{"compound": "TaNbC2", "space_group": "P-6, #174", "system": "-0.8% (0001) biaxial strain", "method": "GGA-PBEsol", "density of states within about 0.4 eV of the Fermi energy [states/eV per atom]": 0.537, "E_strain [meV per atom]": 1.705, "avg. in-plane stress (+ = tension) [GPa]": -3.368}
{"compound": "MgNiFe4O8", "space_group": "R3m, #160", "system": "+3.38% [11-20]/[0001] shear strain", "method": "WC", "density of states within about 0.4 eV of the Fermi energy [states/eV per atom]": 0.413, "spin polarization near the Fermi level [%]": -14.52, "largest local magnetic moment (spin contribution) [μ_B]": 3.832}
{"compound": "TaW5CN5", "space_group": "P3m1, #156", "system": "constrained to the TaNb5CN5 lattice", "method": "LDA", "density of states within about 0.4 eV of the Fermi energy [states/eV per atom]": 0.527}
{"compound": "WMo2VS8", "space_group": "Pmm2, #25", "method": "PBE+D3(BJ)", "density of states within about 0.4 eV of the Fermi energy [states/eV per atom]": 0.243}
{"compound": "CrO2", "space_group": "P42nm", "method": "LAK", "remark": "not the ground state", "density of states within about 0.4 eV of the Fermi energy [states/eV per atom]": 0.477, "largest local magnetic moment (spin contribution) [μ_B]": 2.158}
{"compound": "CoZn5O6", "space_group": "P3m1, #156", "system": "(0001)-plane biaxial strain: +2%, cell clamped out of plane", "method": "GGA-PBEsol", "remark": "doubtful", "density of states within about 0.4 eV of the Fermi energy [states/eV per atom]": 0.181, "spin polarization near the Fermi level [%]": -85.51}
{"compound": "MnCo2NiAl4", "space_group": "Cmmm, #65", "method": "PW91", "density of states within about 0.4 eV of the Fermi energy [states/eV per atom]": 0.546, "spin polarization near the Fermi level [%]": -24.64, "largest local magnetic moment (spin contribution) [μ_B]": 1.250}
{"compound": "NbSi2C3", "space_group": "P3m1, #156", "system": "(11-20)-plane biaxial strain: -3.6%, cell clamped out of plane", "method": "MS2", "density of states within about 0.4 eV of the Fermi energy [states/eV per atom]": 0.268}
{"compound": "Ru3AgS3", "space_group": "P63/m", "method": "SCAN", "density of states within about 0.4 eV of the Fermi energy [states/eV per atom]": 0.751}
{"compound": "In5Bi3", "space_group": "I4/mcm, #140", "method": "PBE+D3", "density of states within about 0.4 eV of the Fermi energy [states/eV per atom]": 0.524}
{"compound": "LiSr3IrO6", "space_group": "R-3c, #167", "method": "GGA-PBEsol", "density of states within about 0.4 eV of the Fermi energy [states/eV per atom]": 0.401, "spin polarization near the Fermi level [%]": -47.42, "largest local magnetic moment (spin contribution) [μ_B]": 1.066}
{"compound": "NbMoReWS8", "space_group": "Pmm2, #25", "system": "+2% (010) biaxial strain", "method": "r2SCAN+rVV10", "density of states within about 0.4 eV of the Fermi energy [states/eV per atom]": 0.304}
{"compound": "Al4HfZrC5", "space_group": "R3m, #160", "system": "-2.4% (0001) biaxial strain", "method": "GGA-PBEsol", "density of states within about 0.4 eV of the Fermi energy [states/eV per atom]": 0.155, "E_strain [meV per atom]": 21.46, "avg. in-plane stress (+ = tension) [GPa]": -12.63}
{"compound": "Ti2TaAlC2", "space_group": "P6_3/mmc, #194", "system": "-1.2% (0001) biaxial strain", "method": "LDA", "density of states within about 0.4 eV of the Fermi energy [states/eV per atom]": 0.353}
{"compound": "Pd2PtCo3O6", "space_group": "C2/m, #12", "method": "PW91", "density of states within about 0.4 eV of the Fermi energy [states/eV per atom]": 0.367}
{"compound": "Ge2SbInTe5", "space_group": "P3m1, #156", "system": "+2.4% (0001) biaxial strain", "method": "r2SCAN+rVV10", "density of states within about 0.4 eV of the Fermi energy [states/eV per atom]": 0.222, "E_strain [meV per atom]": 7.122, "avg. in-plane stress (+ = tension) [GPa]": 1.658}
{"compound": "selenium", "space_group": "Pmma, #51", "method": "MS2", "density of states within about 0.4 eV of the Fermi energy [states/eV per atom]": 0.481}
{"compound": "dinickel germanide", "space_group": "Pnma, #62", "system": "(001)-plane biaxial strain: -2.25%, cell clamped out of plane", "method": "GGA-PBEsol", "density of states within about 0.4 eV of the Fermi energy [states/eV per atom]": 0.470, "E_strain [meV per atom]": 16.44, "avg. in-plane stress (+ = tension) [GPa]": -10.34}
{"compound": "Nb6SiC2N3", "space_group": "Amm2", "system": "+0.8% uniaxial strain along [001]", "method": "GGA-PBE", "density of states within about 0.4 eV of the Fermi energy [states/eV per atom]": 0.519, "E_strain [meV per atom]": 0.502, "uniaxial tensile stress (negative in compression) [GPa]": 1.914}
{"compound": "Ta3NbCo8", "space_group": "R3m, #160", "system": "+3% (0001) biaxial strain", "method": "r2SCAN+rVV10", "density of states within about 0.4 eV of the Fermi energy [states/eV per atom]": 1.062, "spin polarization near the Fermi level [%]": -1.90, "largest local magnetic moment (spin contribution) [μ_B]": 1.574}
{"compound": "hexagonal pentamolybdenum trisilicide", "method": "revPBE", "remark": "doubtful: the average over energy may be far from the value at the Fermi level itself, and can even change the other way", "density of states within about 0.4 eV of the Fermi energy [states/eV per atom]": 0.836}
{"compound": "LuBa2Cu3O6", "space_group": "P4/mmm", "system": "+2% biaxial strain in the (110) plane", "method": "r²SCAN", "density of states within about 0.4 eV of the Fermi energy [states/eV per atom]": 0.408, "E_strain [meV per atom]": 6.896, "avg. in-plane stress (+ = tension) [GPa]": 3.554}
{"compound": "La3Ni4Si4", "space_group": "Immm, #71", "system": "+0.5% (001) biaxial strain", "method": "GGA-PBEsol", "density of states within about 0.4 eV of the Fermi energy [states/eV per atom]": 0.797, "E_strain [meV per atom]": 0.314, "avg. in-plane stress (+ = tension) [GPa]": 0.764}
{"compound": "simple cubic bismuth", "system": "P21/m starting geometry", "method": "r²SCAN", "density of states within about 0.4 eV of the Fermi energy [states/eV per atom]": 0.593, "relative total energy (Pm-3m phase taken as zero) [meV per atom]": -1.12}